Calculated properties

At the DFT (r2SCAN) level, a (100)-oriented Ba$_{2}$ZnBi$_{2}$ surface (Cmc2$_{1}$, orthorhombic) (9.7 Å thick film) shows a conduction band minimum below the vacuum level of 2.9 eV.

At the HISS level, a (001) film of RhAsTe (about 12 Å thick) shows a conduction band minimum below the vacuum level of 4.6 eV.

At the DFT (r2SCAN) level, a (010)-oriented Mn$_{2}$TiSe$_{4}$ surface (Cm, monoclinic) (3.5 Å thick film) shows a conduction band minimum below the vacuum level of 4.6 eV.

According to hybrid DFT (HSE06), a (010)-oriented Pb$_{3}$S$_{2}$Se surface (P2$_{1}$/m, monoclinic) (12.0 Å thick film) has a conduction band minimum below the vacuum level of 2.9 eV.

At the DFT (r2SCAN) level, a (100)-oriented Rb$_{4}$KF$_{5}$ surface (I4/mmm, tetragonal) (3.9 Å thick film) shows a conduction band minimum below the vacuum level of 0.5 eV.

At the hybrid DFT (HSE06) level, the (100) surface of CaAg2SnS4 (I-42m) (15.3 Å film) shows a conduction band minimum below the vacuum level of 4.1 eV.

According to r2SCAN+D3(BJ)-ATM, aluminum on the boron site (Al$_\text{B}$) in a sheet of boron monoselenide (1 in every 32 substituted) has a conduction band minimum below the vacuum level of 3.0 eV.

According to r2SCAN+rVV10, a (10-10)-oriented thallium nitrite surface (P3$_{1}$21, trigonal) (15.9 Å thick film) (remark: doubtful: the cells may differ in a second way, such as a distortion that only some of them made, so their differences needn't come from the stated change) has a conduction band minimum below the vacuum level of 3.3 eV.

At the DFT (r2SCAN) level, a (001)-oriented YCuS$_{2}$ surface (P2$_{1}$2$_{1}$2$_{1}$, orthorhombic) (6.2 Å thick film) shows a conduction band minimum below the vacuum level of 3.9 eV.

At the EV93 level, a (100) film of Ba2CdB2O6 (about 8 Å thick, with Sr for the outermost Ba) shows a conduction band minimum below the vacuum level of 1.7 eV.

According to HSEsol, a (110)-oriented aluminum monoxycarbide surface (I-42d, tetragonal) (9.4 Å thick film) has a conduction band minimum below the vacuum level of 3.4 eV.

At the r2SCAN+D3(BJ) level, a sheet of Bi$_{2}$Sb$_{2}$TeSe$_{5}$ shows a conduction band minimum below the vacuum level of 4.9 eV.

According to DFT (r2SCAN), the (010) surface of Ag2HgGeSSe3 (Cm) (8.3 Å film) has a conduction band minimum below the vacuum level of 4.4 eV.

At the DFT (PBEsol) level, a (100)-oriented HfTi$_{2}$SiO$_{8}$ surface (Imm2, orthorhombic) (9.6 Å thick film) shows a conduction band minimum below the vacuum level of 6.1 eV.

According to hybrid DFT (HSE06), the (010) surface of Cd2Zn3S4Se (Imm2) (7.9 Å film) has a conduction band minimum below the vacuum level of 3.7 eV.

At the BLYP level, a (001)-oriented LaBiO$_{4}$ surface (C2/c, monoclinic) (4.1 Å thick film) shows a conduction band minimum below the vacuum level of 4.3 eV.

According to DFT (r2SCAN), a (100)-oriented uranium nitride chloride surface (P4/nmm, tetragonal) (7.6 Å thick film) has a conduction band minimum below the vacuum level of 3.3 eV.

At the DFT (r2SCAN) level, a (100)-oriented NaAgIn$_{2}$Te$_{4}$ surface (I-42m, tetragonal) (16.0 Å thick film) shows a conduction band minimum below the vacuum level of 4.4 eV.

At the vdW-DF3-opt2 level, a (11-20)-oriented Cs$_{4}$HgP$_{2}$ surface (R-3m, rhombohedral) (9.2 Å thick film) shows a conduction band minimum below the vacuum level of 2.5 eV.

At the hybrid DFT (HSE06) level, a sheet of germanium monoxide (Imm2, orthorhombic) (4-layer slab) shows a conduction band minimum below the vacuum level of 2.9 eV.

At the TASK level, a (001)-oriented MgNb$_{2}$S$_{4}$ surface (Pnnm, orthorhombic) (6.7 Å thick film) shows a conduction band minimum below the vacuum level of 3.5 eV.

At the hybrid DFT (HSE06) level, the (100) surface of TiVC (I-4m2) (4.1 Å film) shows a conduction band minimum below the vacuum level of 3.4 eV.

At the DFT (LDA) level, a (10-11)-oriented BaBi$_{2}$O$_{6}$ surface (P-31m, trigonal) (11.1 Å thick film) shows a conduction band minimum below the vacuum level of 6.1 eV.

According to DFT (PBEsol), a (110)-oriented K$_{3}$BP$_{2}$ surface (C2/c, monoclinic) (12.3 Å thick film) has a conduction band minimum below the vacuum level of 1.4 eV.

According to DFT (PBEsol), a (100)-oriented copper niobate surface (P-1, triclinic) (14.6 Å thick film) (remark: not the ground state) has a conduction band minimum below the vacuum level of 5.6 eV.

At the WC level, a (001)-oriented RbLiBr$_{2}$ surface (P4/nmm, tetragonal) (9.6 Å thick film) shows a conduction band minimum below the vacuum level of 1.8 eV.

As measured, SnO (P4/nmm) has an electron affinity of 3.8 eV (printed film about 4 nm thick, UPS). At the sX-LDA level, a (010)-oriented tin monoxide surface (P2$_{1}$2$_{1}$2$_{1}$, orthorhombic) (13.6 Å thick film) shows a conduction band minimum below the vacuum level of 3.7 eV.

At the DFT (LDA) level, a sheet of In$_{3}$GaSe$_{2}$S$_{2}$ (Pm, monoclinic) (2-layer slab) (remark: doubtful) shows a conduction band minimum below the vacuum level of 5.1 eV.

According to r2SCAN+D3(BJ)-ATM+SOC, the (001) surface of YAgS2 (C2/m) (12.2 Å film) has a conduction band minimum below the vacuum level of 4.3 eV.

At the DFT (LDA) level, Ge substituting for Co in a sheet of CoAlCl6 (1 in 4) shows a conduction band minimum below the vacuum level of 6.7 eV.

At the TASK level, a (11-20)-oriented LiLuSTe surface (P3m1, trigonal) (8.2 Å thick film) shows a conduction band minimum below the vacuum level of 2.1 eV.

At the DFT (PBEsol) level, a (100)-oriented Cd$_{2}$HgTe$_{3}$ surface (Pmn2$_{1}$, orthorhombic) (6.9 Å thick film) shows a conduction band minimum below the vacuum level of 3.9 eV.